Relaxed structures from a DFT study of Ni at the Σ17 (410)[001] symmetric tilt grain boundary in fcc Cu

They can include metastable forms and reference structures, such as a clean host or a free molecule. Learned potentials proposed many of the starting structures, and made any amorphous part.

A periodic cell (Cu161Ni), relaxed in r2SCAN with the first 27 atoms held:
162
Lattice="5.3635 -7.3714 0 5.3635 7.3714 0 0 0 23.923" pbc="T T T"
Cu 3.576 -4.219 0
Cu 7.151 -4.219 0
Cu 1.788 -2.368 0
Cu 5.363 -2.368 0
Cu 8.939 -2.368 0
Cu 3.576 -0.563 0
Cu 7.151 -0.563 0
Cu 5.363 3.152 0
Cu 5.363 6.808 0
Cu 5.363 -5.794 1.153
Cu 3.576 1.577 1.153
Cu 7.151 1.577 1.153
Cu 1.788 -0.205 1.53
Cu 5.363 -0.205 1.53
Cu 8.939 -0.205 1.53
Cu 3.576 -2.046 1.851
Cu 7.151 -2.046 1.851
Cu 5.363 5.325 1.851
Cu 3.576 -2.046 22.072
Cu 7.151 -2.046 22.072
Cu 5.363 5.325 22.072
Cu 1.788 -0.205 22.393
Cu 5.363 -0.205 22.393
Cu 8.939 -0.205 22.393
Cu 5.363 -5.794 22.77
Cu 3.576 1.577 22.77
Cu 7.151 1.577 22.77
Cu 5.364 -3.661 2.196
Cu 3.575 3.71 2.197
Cu 7.152 3.71 2.197
Cu 1.788 2.005 2.737
Cu 5.364 2.005 2.737
Cu 8.94 2.006 2.737
Cu 5.364 -7.179 3.206
Cu 3.576 0.191 3.205
Cu 7.152 0.192 3.205
Cu 1.79 -1.551 3.613
Cu 5.366 -1.55 3.613
Cu 8.941 -1.551 3.613
Cu 3.578 -3.25 4.026
Cu 7.152 -3.251 4.026
Cu 5.365 4.12 4.026
Cu 5.365 -4.967 4.439
Cu 3.577 2.404 4.439
Cu 7.154 2.404 4.438
Cu 1.79 0.652 4.896
Cu 5.366 0.652 4.896
Cu 8.942 0.652 4.896
Cu 3.579 -1.097 5.355
Cu 7.156 -1.097 5.355
Cu 5.367 6.274 5.354
Cu 5.368 -2.822 5.781
Cu 3.58 4.548 5.779
Cu 7.157 4.548 5.779
Cu 3.582 -4.545 6.187
Cu 7.156 -4.545 6.187
Cu 5.369 2.827 6.187
Cu 5.369 -6.272 6.612
Cu 3.58 1.101 6.611
Cu 7.158 1.101 6.611
Cu 1.794 -0.649 7.069
Cu 5.37 -0.648 7.068
Cu 8.947 -0.649 7.069
Cu 3.582 -2.401 7.528
Cu 7.16 -2.401 7.528
Cu 5.371 4.97 7.528
Cu 5.372 -4.119 7.942
Cu 3.582 3.255 7.94
Cu 7.161 3.255 7.941
Cu 5.37 1.555 8.349
Cu 1.795 1.552 8.354
Cu 8.948 1.552 8.353
Cu 3.582 -0.187 8.76
Cu 7.162 -0.187 8.759
Cu 5.373 7.182 8.762
Cu 1.798 -2.003 9.232
Cu 5.373 -2.001 9.223
Cu 8.948 -2.002 9.231
Cu 3.591 -3.71 9.772
Cu 7.155 -3.709 9.772
Cu 5.372 3.667 9.769
Cu 5.373 -5.336 10.117
Cu 3.584 2.051 10.112
Cu 7.16 2.052 10.112
Cu 1.795 0.205 10.444
Cu 5.374 0.209 10.426
Cu 8.951 0.206 10.442
Cu 3.591 -1.575 10.808
Cu 7.156 -1.575 10.808
Cu 5.373 5.804 10.811
Ni 5.372 -6.817 11.96
Cu 5.373 -3.156 11.96
Cu 3.591 0.563 11.958
Cu 7.156 0.564 11.959
Cu 1.78 2.346 11.959
Cu 8.965 2.347 11.959
Cu 5.373 2.37 11.96
Cu 3.573 4.205 11.959
Cu 7.172 4.206 11.962
Cu 3.591 -1.578 13.113
Cu 7.156 -1.577 13.113
Cu 5.372 5.8 13.108
Cu 1.795 0.204 13.474
Cu 5.373 0.21 13.492
Cu 8.95 0.206 13.475
Cu 5.373 -5.337 13.802
Cu 3.584 2.048 13.807
Cu 7.161 2.049 13.807
Cu 7.155 -3.712 14.15
Cu 3.59 -3.712 14.15
Cu 5.372 3.664 14.153
Cu 1.797 -2.004 14.688
Cu 5.372 -2.002 14.698
Cu 8.948 -2.003 14.689
Cu 3.581 -0.189 15.161
Cu 7.162 -0.188 15.161
Cu 5.372 7.18 15.156
Cu 1.795 1.549 15.568
Cu 8.949 1.55 15.568
Cu 5.371 1.553 15.573
Cu 5.372 -4.122 15.978
Cu 3.582 3.253 15.979
Cu 7.161 3.252 15.979
Cu 3.582 -2.402 16.392
Cu 7.16 -2.401 16.393
Cu 5.371 4.969 16.393
Cu 1.793 -0.65 16.852
Cu 8.947 -0.65 16.852
Cu 5.37 -0.648 16.854
Cu 5.37 -6.275 17.309
Cu 3.58 1.099 17.31
Cu 7.158 1.099 17.31
Cu 3.582 -4.546 17.734
Cu 7.156 -4.546 17.734
Cu 5.369 2.826 17.735
Cu 5.368 -2.824 18.14
Cu 3.58 4.546 18.142
Cu 7.156 4.546 18.142
Cu 3.579 -1.096 18.567
Cu 7.156 -1.096 18.567
Cu 5.367 6.274 18.568
Cu 1.791 0.651 19.025
Cu 5.367 0.651 19.024
Cu 8.943 0.65 19.025
Cu 5.366 -4.968 19.483
Cu 3.577 2.404 19.484
Cu 7.154 2.404 19.484
Cu 3.578 -3.25 19.896
Cu 7.152 -3.25 19.896
Cu 5.365 4.121 19.897
Cu 1.789 -1.551 20.307
Cu 8.941 -1.551 20.308
Cu 5.365 -1.55 20.307
Cu 5.365 -7.179 20.717
Cu 3.577 0.192 20.717
Cu 7.153 0.192 20.717
Cu 1.789 2.006 21.186
Cu 5.364 2.006 21.185
Cu 8.94 2.006 21.186
Cu 5.364 -3.661 21.726
Cu 3.576 3.71 21.725
Cu 7.152 3.71 21.725

A periodic cell (Cu161Ni), relaxed in r2SCAN with the first 27 atoms held:
162
Lattice="5.3635 -7.3714 0 5.3635 7.3714 0 0 0 23.923" pbc="T T T"
Cu 3.576 -4.219 0
Cu 7.151 -4.219 0
Cu 1.788 -2.368 0
Cu 5.363 -2.368 0
Cu 8.939 -2.368 0
Cu 3.576 -0.563 0
Cu 7.151 -0.563 0
Cu 5.363 3.152 0
Cu 5.363 6.808 0
Cu 5.363 -5.794 1.153
Cu 3.576 1.577 1.153
Cu 7.151 1.577 1.153
Cu 1.788 -0.205 1.53
Cu 5.363 -0.205 1.53
Cu 8.939 -0.205 1.53
Cu 3.576 -2.046 1.851
Cu 7.151 -2.046 1.851
Cu 5.363 5.325 1.851
Cu 3.576 -2.046 22.072
Cu 7.151 -2.046 22.072
Cu 5.363 5.325 22.072
Cu 1.788 -0.205 22.393
Cu 5.363 -0.205 22.393
Cu 8.939 -0.205 22.393
Cu 5.363 -5.794 22.77
Cu 3.576 1.577 22.77
Cu 7.151 1.577 22.77
Cu 5.364 -3.661 2.196
Cu 3.576 3.709 2.196
Cu 7.152 3.71 2.196
Cu 1.788 2.005 2.737
Cu 5.364 2.005 2.738
Cu 8.94 2.005 2.737
Cu 5.364 -7.179 3.206
Cu 3.577 0.192 3.205
Cu 7.152 0.192 3.205
Cu 1.79 -1.55 3.614
Cu 5.366 -1.55 3.614
Cu 8.941 -1.55 3.614
Cu 3.577 -3.25 4.026
Cu 7.153 -3.25 4.026
Cu 5.365 4.121 4.027
Cu 5.366 -4.966 4.439
Cu 3.578 2.405 4.44
Cu 7.153 2.405 4.44
Cu 1.791 0.652 4.897
Cu 5.366 0.652 4.897
Cu 8.942 0.652 4.897
Cu 3.58 -1.096 5.355
Cu 7.155 -1.096 5.355
Cu 5.367 6.275 5.356
Cu 5.368 -2.822 5.78
Cu 3.58 4.549 5.78
Cu 7.156 4.549 5.78
Cu 3.582 -4.544 6.187
Cu 7.156 -4.544 6.187
Cu 5.368 2.828 6.189
Cu 5.369 -6.271 6.612
Cu 3.581 1.101 6.611
Cu 7.157 1.101 6.611
Cu 1.795 -0.649 7.07
Cu 5.37 -0.649 7.073
Cu 8.946 -0.648 7.07
Cu 3.586 -2.401 7.529
Cu 7.156 -2.401 7.529
Cu 5.371 4.972 7.53
Cu 5.372 -4.118 7.941
Cu 3.58 3.255 7.941
Cu 7.163 3.255 7.941
Cu 1.793 1.556 8.352
Cu 5.371 1.555 8.351
Cu 8.948 1.557 8.352
Cu 3.584 -0.188 8.759
Cu 7.16 -0.187 8.759
Cu 5.372 7.186 8.762
Cu 1.801 -2.003 9.23
Cu 5.373 -2.01 9.24
Cu 8.945 -2.003 9.23
Cu 3.591 -3.705 9.781
Cu 7.155 -3.704 9.782
Cu 5.372 3.663 9.765
Cu 5.372 -5.312 10.124
Cu 3.581 2.052 10.112
Cu 7.163 2.052 10.112
Cu 1.798 0.205 10.432
Cu 5.373 0.211 10.433
Cu 8.949 0.206 10.432
Cu 3.594 -1.572 10.81
Cu 7.153 -1.571 10.811
Cu 5.374 5.792 10.808
Ni 5.374 -3.138 11.897
Cu 5.373 -6.816 11.959
Cu 3.583 0.567 11.959
Cu 7.163 0.568 11.959
Cu 1.783 2.376 11.962
Cu 5.372 2.376 11.96
Cu 8.961 2.376 11.961
Cu 3.574 4.221 11.964
Cu 7.17 4.219 11.966
Cu 3.61 -1.584 13.104
Cu 7.137 -1.582 13.104
Cu 5.372 5.788 13.112
Cu 1.799 0.201 13.485
Cu 5.372 0.212 13.485
Cu 8.946 0.201 13.485
Cu 5.372 -5.319 13.798
Cu 3.58 2.049 13.807
Cu 7.164 2.05 13.807
Cu 3.593 -3.71 14.146
Cu 7.151 -3.71 14.145
Cu 5.372 3.66 14.157
Cu 1.805 -2.008 14.684
Cu 5.372 -2.009 14.692
Cu 8.938 -2.008 14.685
Cu 3.584 -0.192 15.158
Cu 7.159 -0.191 15.158
Cu 5.371 7.181 15.156
Cu 1.794 1.55 15.569
Cu 5.371 1.552 15.57
Cu 8.949 1.551 15.569
Cu 5.371 -4.123 15.98
Cu 3.58 3.251 15.979
Cu 7.162 3.252 15.979
Cu 3.584 -2.403 16.393
Cu 7.157 -2.403 16.394
Cu 5.37 4.97 16.387
Cu 1.794 -0.652 16.849
Cu 8.945 -0.651 16.85
Cu 5.369 -0.65 16.85
Cu 5.369 -6.276 17.309
Cu 3.58 1.097 17.309
Cu 7.158 1.097 17.309
Cu 3.581 -4.546 17.735
Cu 7.156 -4.546 17.735
Cu 5.369 2.826 17.732
Cu 5.367 -2.825 18.142
Cu 3.58 4.547 18.141
Cu 7.155 4.547 18.141
Cu 3.579 -1.097 18.567
Cu 7.155 -1.097 18.567
Cu 5.367 6.274 18.565
Cu 1.791 0.649 19.023
Cu 8.943 0.65 19.024
Cu 5.367 0.651 19.023
Cu 5.366 -4.968 19.483
Cu 3.578 2.403 19.482
Cu 7.153 2.403 19.482
Cu 3.577 -3.25 19.896
Cu 7.153 -3.25 19.897
Cu 5.365 4.121 19.895
Cu 1.789 -1.551 20.308
Cu 5.365 -1.55 20.307
Cu 8.941 -1.551 20.307
Cu 5.365 -7.179 20.716
Cu 3.577 0.192 20.717
Cu 7.153 0.192 20.717
Cu 1.789 2.005 21.185
Cu 5.364 2.005 21.184
Cu 8.94 2.005 21.185
Cu 5.364 -3.661 21.725
Cu 3.576 3.71 21.725
Cu 7.151 3.71 21.726

A periodic cell (Cu162Ni), relaxed in r2SCAN with the first 27 atoms held:
163
Lattice="5.3635 -7.3714 0 5.3635 7.3714 0 0 0 23.923" pbc="T T T"
Cu 3.576 -4.219 0
Cu 7.151 -4.219 0
Cu 1.788 -2.368 0
Cu 5.363 -2.368 0
Cu 8.939 -2.368 0
Cu 3.576 -0.563 0
Cu 7.151 -0.563 0
Cu 5.363 3.152 0
Cu 5.363 6.808 0
Cu 5.363 -5.794 1.153
Cu 3.576 1.577 1.153
Cu 7.151 1.577 1.153
Cu 1.788 -0.205 1.53
Cu 5.363 -0.205 1.53
Cu 8.939 -0.205 1.53
Cu 3.576 -2.046 1.851
Cu 7.151 -2.046 1.851
Cu 5.363 5.325 1.851
Cu 3.576 -2.046 22.072
Cu 7.151 -2.046 22.072
Cu 5.363 5.325 22.072
Cu 1.788 -0.205 22.393
Cu 5.363 -0.205 22.393
Cu 8.939 -0.205 22.393
Cu 5.363 -5.794 22.77
Cu 3.576 1.577 22.77
Cu 7.151 1.577 22.77
Cu 5.365 -3.66 2.188
Cu 3.575 3.711 2.188
Cu 7.151 3.711 2.183
Cu 1.788 2.006 2.731
Cu 5.364 2.009 2.724
Cu 8.94 2.009 2.724
Cu 5.366 -7.18 3.201
Cu 3.574 0.19 3.2
Cu 7.152 0.193 3.194
Cu 1.789 -1.553 3.607
Cu 5.36 -1.552 3.606
Cu 8.947 -1.552 3.606
Cu 3.572 -3.252 4.013
Cu 7.153 -3.246 4.013
Cu 5.37 4.119 4.013
Cu 5.362 -4.966 4.421
Cu 3.581 2.406 4.421
Cu 7.154 2.408 4.421
Cu 1.791 0.645 4.888
Cu 5.366 0.656 4.874
Cu 8.942 0.655 4.874
Cu 3.572 -1.102 5.348
Cu 7.155 -1.096 5.325
Cu 5.376 6.269 5.348
Cu 5.352 -2.827 5.761
Cu 3.596 4.545 5.76
Cu 7.156 4.548 5.774
Cu 7.156 -4.545 6.143
Cu 3.574 -4.542 6.171
Cu 5.374 2.83 6.17
Cu 5.364 -6.276 6.582
Cu 3.586 1.096 6.582
Cu 7.156 1.11 6.583
Cu 5.374 -0.647 7.027
Cu 8.941 -0.646 7.027
Cu 1.795 -0.662 7.08
Cu 3.573 -2.405 7.538
Cu 7.159 -2.421 7.453
Cu 5.38 4.968 7.54
Cu 5.372 -4.131 7.91
Cu 3.583 3.242 7.91
Cu 7.158 3.271 7.944
Cu 1.796 1.567 8.277
Cu 5.376 1.553 8.319
Cu 8.94 1.553 8.319
Cu 3.607 -0.197 8.726
Cu 7.159 -0.183 8.715
Cu 5.35 7.177 8.725
Cu 5.443 -2.009 9.139
Cu 8.877 -2.007 9.141
Cu 1.798 -1.998 9.324
Cu 3.617 -3.742 9.754
Cu 7.161 -3.726 9.765
Cu 5.34 3.633 9.757
Cu 5.391 -5.366 10.08
Cu 3.568 2.005 10.082
Cu 7.159 2.045 10.091
Ni 1.799 0.292 10.281
Cu 5.391 0.227 10.406
Cu 8.93 0.229 10.406
Cu 3.795 -1.612 10.756
Cu 7.159 -1.554 10.795
Cu 5.165 5.765 10.755
Cu 5.483 -3.217 11.922
Cu 3.479 4.157 11.906
Cu 5.424 -6.88 11.954
Cu 3.705 -5.086 11.958
Cu 1.797 -1.323 11.954
Cu 3.536 0.487 11.956
Cu 7.161 0.593 11.961
Cu 1.799 2.293 11.95
Cu 5.254 2.284 11.959
Cu 7.162 3.752 12.058
Cu 3.811 -1.655 13.126
Cu 7.165 -1.576 13.114
Cu 5.146 5.723 13.128
Cu 5.386 0.206 13.507
Cu 8.936 0.212 13.507
Cu 1.796 0.299 13.642
Cu 5.378 -5.358 13.834
Cu 3.581 2.009 13.835
Cu 7.158 1.993 13.867
Cu 3.599 -3.758 14.177
Cu 7.163 -3.739 14.15
Cu 5.354 3.617 14.176
Cu 1.797 -2.028 14.574
Cu 5.439 -2.027 14.776
Cu 8.882 -2.022 14.78
Cu 3.611 -0.224 15.184
Cu 7.159 -0.212 15.204
Cu 5.344 7.149 15.186
Cu 5.371 1.531 15.607
Cu 8.947 1.531 15.607
Cu 1.796 1.561 15.653
Cu 5.367 -4.143 16.014
Cu 3.587 3.229 16.013
Cu 7.158 3.251 15.991
Cu 3.57 -2.419 16.386
Cu 5.384 4.953 16.385
Cu 7.158 -2.437 16.466
Cu 1.795 -0.677 16.832
Cu 5.371 -0.664 16.894
Cu 8.943 -0.663 16.896
Cu 5.364 -6.292 17.338
Cu 3.585 1.079 17.338
Cu 7.156 1.09 17.337
Cu 3.575 -4.555 17.755
Cu 7.157 -4.557 17.781
Cu 5.374 2.816 17.755
Cu 5.352 -2.838 18.164
Cu 3.595 4.534 18.164
Cu 7.155 4.537 18.15
Cu 3.571 -1.111 18.575
Cu 7.155 -1.106 18.595
Cu 5.377 6.26 18.575
Cu 1.792 0.634 19.031
Cu 5.367 0.644 19.047
Cu 8.942 0.645 19.047
Cu 5.362 -4.975 19.502
Cu 3.581 2.396 19.502
Cu 7.153 2.398 19.501
Cu 3.571 -3.257 19.91
Cu 7.153 -3.252 19.912
Cu 5.371 4.114 19.91
Cu 1.789 -1.558 20.316
Cu 5.36 -1.556 20.316
Cu 8.946 -1.556 20.316
Cu 5.367 -7.185 20.723
Cu 3.575 0.186 20.723
Cu 7.153 0.187 20.728
Cu 1.789 2.002 21.191
Cu 5.364 2.005 21.197
Cu 8.94 2.005 21.198
Cu 5.364 -3.662 21.733
Cu 3.576 3.71 21.734
Cu 7.152 3.709 21.738

A periodic cell (Cu162Ni), relaxed in r2SCAN with the first 27 atoms held:
163
Lattice="5.3635 -7.3714 0 5.3635 7.3714 0 0 0 23.923" pbc="T T T"
Cu 3.576 -4.219 0
Cu 7.151 -4.219 0
Cu 1.788 -2.368 0
Cu 5.363 -2.368 0
Cu 8.939 -2.368 0
Cu 3.576 -0.563 0
Cu 7.151 -0.563 0
Cu 5.363 3.152 0
Cu 5.363 6.808 0
Cu 5.363 -5.794 1.153
Cu 3.576 1.577 1.153
Cu 7.151 1.577 1.153
Cu 1.788 -0.205 1.53
Cu 5.363 -0.205 1.53
Cu 8.939 -0.205 1.53
Cu 3.576 -2.046 1.851
Cu 7.151 -2.046 1.851
Cu 5.363 5.325 1.851
Cu 3.576 -2.046 22.072
Cu 7.151 -2.046 22.072
Cu 5.363 5.325 22.072
Cu 1.788 -0.205 22.393
Cu 5.363 -0.205 22.393
Cu 8.939 -0.205 22.393
Cu 5.363 -5.794 22.77
Cu 3.576 1.577 22.77
Cu 7.151 1.577 22.77
Cu 5.364 -3.66 2.183
Cu 3.576 3.711 2.189
Cu 7.151 3.711 2.189
Cu 1.788 2.008 2.724
Cu 5.364 2.006 2.731
Cu 8.939 2.008 2.724
Cu 5.364 -7.18 3.195
Cu 3.579 0.19 3.2
Cu 7.15 0.19 3.2
Cu 1.795 -1.553 3.605
Cu 5.365 -1.553 3.607
Cu 8.936 -1.553 3.605
Cu 3.584 -3.253 4.013
Cu 7.147 -3.253 4.013
Cu 5.365 4.125 4.011
Cu 5.366 -4.966 4.421
Cu 3.574 2.404 4.421
Cu 7.157 2.404 4.421
Cu 5.367 0.643 4.889
Cu 1.791 0.653 4.873
Cu 8.942 0.653 4.874
Cu 3.588 -1.103 5.348
Cu 7.148 -1.103 5.349
Cu 5.367 6.273 5.326
Cu 5.368 -2.825 5.773
Cu 3.563 4.543 5.759
Cu 7.174 4.543 5.758
Cu 5.368 2.826 6.138
Cu 3.587 -4.544 6.169
Cu 7.15 -4.544 6.169
Cu 5.369 -6.266 6.583
Cu 3.575 1.094 6.583
Cu 7.164 1.094 6.584
Cu 1.789 -0.649 7.026
Cu 8.951 -0.65 7.028
Cu 5.371 -0.663 7.085
Cu 3.598 -2.405 7.537
Cu 7.145 -2.406 7.539
Cu 5.371 4.946 7.452
Cu 5.371 -4.104 7.94
Cu 3.579 3.242 7.909
Cu 7.164 3.242 7.909
Cu 1.789 1.551 8.321
Cu 5.371 1.579 8.266
Cu 8.953 1.551 8.322
Cu 3.555 -0.203 8.728
Cu 7.19 -0.203 8.726
Cu 5.372 7.183 8.718
Cu 1.729 -2.007 9.137
Cu 9.02 -2.012 9.142
Cu 5.37 -2.012 9.349
Cu 7.183 -3.739 9.75
Cu 3.559 -3.735 9.752
Cu 5.377 3.645 9.766
Cu 5.37 -5.331 10.093
Cu 3.591 2.026 10.089
Cu 7.157 2.022 10.09
Cu 5.375 0.305 10.268
Cu 1.781 0.228 10.408
Cu 8.967 0.221 10.409
Cu 3.365 -1.623 10.777
Cu 7.374 -1.626 10.77
Cu 5.379 5.81 10.801
Ni 5.373 -1.3 11.945
Cu 5.374 -6.786 11.962
Cu 5.375 -3.588 12.039
Cu 3.637 0.489 11.957
Cu 7.111 0.485 11.959
Cu 1.906 2.283 11.963
Cu 5.375 2.305 11.962
Cu 8.841 2.28 11.962
Cu 3.692 4.15 11.95
Cu 7.06 4.15 11.966
Cu 3.384 -1.638 13.142
Cu 7.366 -1.65 13.133
Cu 5.372 5.798 13.12
Cu 1.786 0.208 13.509
Cu 8.96 0.204 13.508
Cu 5.372 0.289 13.644
Cu 3.591 2.013 13.834
Cu 7.155 2.011 13.834
Cu 5.371 -5.37 13.856
Cu 3.564 -3.753 14.176
Cu 7.179 -3.757 14.179
Cu 5.373 3.635 14.16
Cu 5.375 -2.029 14.57
Cu 1.733 -2.022 14.775
Cu 9.01 -2.025 14.776
Cu 3.557 -0.218 15.192
Cu 7.187 -0.22 15.188
Cu 5.37 7.163 15.203
Cu 1.794 1.532 15.605
Cu 8.948 1.533 15.604
Cu 5.371 1.564 15.653
Cu 5.371 -4.12 15.989
Cu 3.578 3.23 16.014
Cu 7.163 3.231 16.014
Cu 3.599 -2.417 16.384
Cu 7.143 -2.418 16.388
Cu 5.37 4.935 16.465
Cu 5.371 -0.675 16.836
Cu 1.79 -0.662 16.894
Cu 8.948 -0.662 16.894
Cu 5.368 -6.279 17.337
Cu 3.577 1.082 17.339
Cu 7.161 1.081 17.337
Cu 3.587 -4.554 17.754
Cu 7.15 -4.555 17.755
Cu 5.369 2.817 17.782
Cu 5.367 -2.834 18.151
Cu 3.563 4.535 18.164
Cu 7.172 4.535 18.164
Cu 3.588 -1.11 18.575
Cu 7.147 -1.11 18.576
Cu 5.367 6.266 18.594
Cu 1.791 0.645 19.046
Cu 5.367 0.636 19.032
Cu 8.942 0.645 19.046
Cu 5.365 -4.973 19.501
Cu 3.575 2.397 19.502
Cu 7.157 2.397 19.501
Cu 3.584 -3.257 19.91
Cu 7.146 -3.257 19.91
Cu 5.365 4.12 19.912
Cu 1.794 -1.555 20.316
Cu 5.365 -1.557 20.315
Cu 8.936 -1.556 20.316
Cu 5.365 -7.184 20.727
Cu 3.579 0.187 20.723
Cu 7.15 0.187 20.723
Cu 1.788 2.005 21.198
Cu 5.364 2.003 21.191
Cu 8.94 2.005 21.198
Cu 5.364 -3.662 21.739
Cu 3.576 3.71 21.733
Cu 7.152 3.71 21.733

A periodic cell (Cu161Ni), relaxed in r2SCAN with the first 27 atoms held:
162
Lattice="5.3635 -7.3714 0 5.3635 7.3714 0 0 0 23.923" pbc="T T T"
Cu 3.576 -4.219 0
Cu 7.151 -4.219 0
Cu 1.788 -2.368 0
Cu 5.363 -2.368 0
Cu 8.939 -2.368 0
Cu 3.576 -0.563 0
Cu 7.151 -0.563 0
Cu 5.363 3.152 0
Cu 5.363 6.808 0
Cu 5.363 -5.794 1.153
Cu 3.576 1.577 1.153
Cu 7.151 1.577 1.153
Cu 1.788 -0.205 1.53
Cu 5.363 -0.205 1.53
Cu 8.939 -0.205 1.53
Cu 3.576 -2.046 1.851
Cu 7.151 -2.046 1.851
Cu 5.363 5.325 1.851
Cu 3.576 -2.046 22.072
Cu 7.151 -2.046 22.072
Cu 5.363 5.325 22.072
Cu 1.788 -0.205 22.393
Cu 5.363 -0.205 22.393
Cu 8.939 -0.205 22.393
Cu 5.363 -5.794 22.77
Cu 3.576 1.577 22.77
Cu 7.151 1.577 22.77
Cu 5.364 -3.662 2.197
Cu 3.576 3.71 2.197
Cu 7.152 3.709 2.197
Cu 1.788 2.005 2.737
Cu 5.364 2.005 2.737
Cu 8.94 2.005 2.737
Cu 5.365 -7.18 3.206
Cu 3.576 0.192 3.206
Cu 7.152 0.192 3.207
Cu 1.79 -1.551 3.614
Cu 5.366 -1.551 3.614
Cu 8.94 -1.551 3.614
Cu 3.577 -3.251 4.026
Cu 7.153 -3.251 4.026
Cu 5.364 4.12 4.026
Cu 5.366 -4.968 4.439
Cu 3.577 2.404 4.439
Cu 7.153 2.404 4.439
Cu 1.79 0.651 4.896
Cu 5.365 0.652 4.897
Cu 8.943 0.652 4.897
Cu 3.58 -1.098 5.355
Cu 7.155 -1.097 5.356
Cu 5.367 6.274 5.355
Cu 5.368 -2.824 5.781
Cu 3.58 4.547 5.781
Cu 7.156 4.548 5.78
Cu 3.582 -4.546 6.186
Cu 7.157 -4.546 6.187
Cu 5.366 2.826 6.186
Cu 5.371 -6.272 6.613
Cu 3.58 1.099 6.613
Cu 7.157 1.1 6.61
Cu 1.795 -0.65 7.072
Cu 5.369 -0.649 7.069
Cu 8.947 -0.648 7.069
Cu 3.585 -2.403 7.528
Cu 7.159 -2.405 7.53
Cu 5.37 4.969 7.528
Cu 5.377 -4.12 7.944
Cu 3.579 3.251 7.944
Cu 7.159 3.252 7.937
Cu 1.796 1.554 8.356
Cu 5.367 1.553 8.352
Cu 8.95 1.554 8.352
Cu 3.583 -0.191 8.762
Cu 7.159 -0.187 8.756
Cu 5.373 7.18 8.762
Cu 1.797 -2.006 9.233
Cu 5.378 -2.004 9.225
Cu 8.943 -2.003 9.224
Cu 3.588 -3.712 9.764
Cu 7.161 -3.714 9.804
Cu 5.368 3.66 9.764
Cu 5.379 -5.323 10.123
Cu 3.578 2.048 10.124
Cu 7.16 2.051 10.109
Cu 1.797 0.204 10.438
Cu 5.373 0.207 10.432
Cu 8.948 0.207 10.432
Cu 3.596 -1.584 10.81
Cu 7.161 -1.567 10.808
Cu 5.363 5.787 10.809
Cu 5.373 -6.816 11.959
Cu 5.412 -3.19 11.961
Cu 3.584 0.556 11.959
Cu 7.161 0.571 11.959
Ni 1.795 2.315 11.959
Cu 5.372 2.372 11.961
Cu 8.949 2.37 11.96
Cu 3.544 4.179 11.959
Cu 7.161 4.219 11.96
Cu 3.595 -1.587 13.111
Cu 7.161 -1.57 13.112
Cu 5.362 5.784 13.111
Cu 1.796 0.205 13.48
Cu 5.373 0.207 13.487
Cu 8.947 0.207 13.487
Cu 5.378 -5.323 13.795
Cu 3.577 2.046 13.796
Cu 7.16 2.049 13.811
Cu 7.161 -3.716 14.116
Cu 3.587 -3.714 14.158
Cu 5.368 3.657 14.159
Cu 1.796 -2.008 14.688
Cu 5.377 -2.006 14.696
Cu 8.942 -2.005 14.697
Cu 3.582 -0.193 15.157
Cu 7.159 -0.189 15.163
Cu 5.372 7.18 15.157
Cu 1.795 1.551 15.565
Cu 5.367 1.551 15.57
Cu 8.95 1.552 15.57
Cu 5.377 -4.123 15.977
Cu 3.578 3.249 15.977
Cu 7.159 3.25 15.984
Cu 3.584 -2.404 16.392
Cu 7.158 -2.406 16.39
Cu 5.37 4.968 16.392
Cu 1.794 -0.65 16.85
Cu 5.368 -0.649 16.852
Cu 8.946 -0.649 16.852
Cu 5.371 -6.275 17.308
Cu 3.579 1.096 17.308
Cu 7.157 1.098 17.311
Cu 3.583 -4.545 17.735
Cu 7.157 -4.548 17.734
Cu 5.367 2.826 17.735
Cu 5.368 -2.825 18.14
Cu 3.579 4.546 18.14
Cu 7.155 4.547 18.141
Cu 3.579 -1.098 18.567
Cu 7.155 -1.097 18.565
Cu 5.367 6.274 18.567
Cu 1.791 0.649 19.025
Cu 5.366 0.651 19.024
Cu 8.943 0.651 19.024
Cu 5.366 -4.969 19.483
Cu 3.577 2.403 19.483
Cu 7.153 2.404 19.482
Cu 3.577 -3.25 19.897
Cu 7.153 -3.251 19.896
Cu 5.365 4.121 19.897
Cu 1.789 -1.551 20.308
Cu 5.366 -1.551 20.307
Cu 8.94 -1.55 20.307
Cu 5.365 -7.18 20.717
Cu 3.577 0.191 20.717
Cu 7.152 0.193 20.716
Cu 1.789 2.005 21.186
Cu 5.364 2.005 21.186
Cu 8.94 2.006 21.186
Cu 5.364 -3.661 21.725
Cu 3.576 3.71 21.725
Cu 7.152 3.71 21.725
